Simulation summary

formula & symmetry & case & method & r2SCAN rms vibrational amplitude of O per Cartesian direction at 298 K [Å] \\
\hline
Rb4Hf2(O2)F10 & C2/m & element: O & r2SCAN+rVV10, harmonic & 0.148 \\